First-principles data

HSE06-D3(BJ)//r2SCAN+rVV10 gives Mo(CO)6 adsorbed on a full inhibitor layer of 2,2,6,6-tetramethyl-3,5-heptanedione (enol) (bound by Hthd + OH* → C11H19O2* + H2O; 1.4 per nm²) on a-SiO₂ with a surface OH coverage of 4.1 per nm² (1.45 nm² supercell) (remark: not checked against measurements; one patch of a glass that a learned potential made; the reference layer relaxed to a lower form; the slab has a lower form) a molecular adsorption energy (negative if bound) of -0.59 eV.